Simulation summary

Cu2ZnSiSeS3 (Cm) | GW (G₀W₀@r2SCAN) | QP renormalization factor Z<sub>VBM</sub> 0.72 | quasiparticle renormalization factor Z at the CBM 0.79
SnCdCu<sub>2</sub>Se<sub>2</sub>S<sub>2</sub> (No. 42) | GW (G₀W₀@HSE06) | QP renormalization factor Z<sub>VBM</sub> 0.74 | quasiparticle renormalization factor Z at the CBM 0.79
Cu<sub>2</sub>AgSbS<sub>4</sub> (No. 121) | GW (G₀W₀@HSE06) | QP renormalization factor Z<sub>VBM</sub> 0.73 | quasiparticle renormalization factor Z at the CBM 0.77
Cu2B2Se3S (C2) | GW (G₀W₀@r2SCAN) | QP renormalization factor Z<sub>VBM</sub> 0.75 | quasiparticle renormalization factor Z at the CBM 0.79